Simulation summary

r2SCAN+rVV10 run on clean (100) surface of MgO, surface Mg atom (bonded to 5 O, and to Cl of the adsorbate; level with the adsorbate-free surface's top heavy atom) beside intact adsorbed SiMe3Cl, coverage 0.71 per nm² (remark: at best metastable, as a reacted form is lower) finished: minimum Mg–O bond length = 2.10 Å, d_max(Mg–O) = 2.13 Å, Mg–Cl(ads) bond length = 2.82 Å